{"formula": "Fe14CoNi", "sg": "Cmmm", "case": "-0.5% biaxial strain in the (001) plane", "xc": "DFT (PBE)", "a-axis length [angstrom]": 5.660, "b-axis length [angstrom]": 8.015, "c-axis length [angstrom]": 8.088, "theoretical density [g cm⁻³]": 8.141, "average nearest-neighbor distance [angstrom]": 2.452, "minimum first-shell coordination distance d_min of Co [angstrom]": 2.451}
{"formula": "AuScZn2", "sg": "Fm-3m", "xc": "DFT (PBE)", "a-axis length [angstrom]": 6.431, "theoretical density [g cm⁻³]": 9.309, "average nearest-neighbor distance [angstrom]": 2.785}